Computed values

## H loss from Si3H8* to give SiH3SiH2SiH2* and H* on the Si-terminated (112) facet of tetragonal-phase WSi2 already carrying 18.5 W adatoms per nm², slab area 1.24 × 10⁻¹⁴ cm² per cell
r2SCAN+rVV10//rev-vdW-DF2 results
remark: the same calculation in rev-vdW-DF2 missed its lab check on clean surfaces' barriers; an adsorbate has partly split; an adsorbed state may be short-lived; the layer is metastable; no saddle, as the path falls straight to the products; a reactant or product has no intact minimum; further bonds break past the saddle
peak energy of the proposed pathway relative to the adsorbed products at infinite separation: 0.16 eV

## surface reaction AlH(CH3)2(ads) → Al(CH3)2(ads) + H(ads) on IrAl(110) (Al/Ir termination, Al precoverage 3.9 nm⁻²), slab area 1.02 × 10⁻¹⁴ cm² per cell
rev-vdW-DF2 results
remark: this method missed its lab check on clean surfaces' barriers; no saddle was found on the path
peak energy of the proposed pathway relative to the adsorbed products at infinite separation: 1.20 eV
barrier along the proposed path, relative to the gas-phase reactant: -1.47 eV

## surface reaction H2(a) → 2 H(a) on ruthenium (10-15) precovered with 2.4 ethylbenzene (PhEt) molecules per square nanometre, 1.69 nm² cell, PhEt: ethylbenzene
rev-vdW-DF2 results
remark: this method missed its lab check on clean surfaces' barriers; getting through the layer probably has a higher barrier; no saddle, as the path falls straight to the products
peak energy of the proposed pathway relative to the adsorbed products at infinite separation: 1.41 eV
barrier along the proposed path, relative to the gas-phase reactant: 0.08 eV

## IrH(PF3)4* dissociation into IrH(PF3)3* and PF3* on Ir(111) with 5.6 preadsorbed CO per nm², slab area 1.61 × 10⁻¹⁴ cm² per cell
rev-vdW-DF2 results
remark: this method missed its lab check on clean surfaces' barriers; no saddle was found on the path
peak energy of the proposed pathway relative to the adsorbed products at infinite separation: 3.59 eV
barrier along the proposed path, relative to the gas-phase reactant: 0.33 eV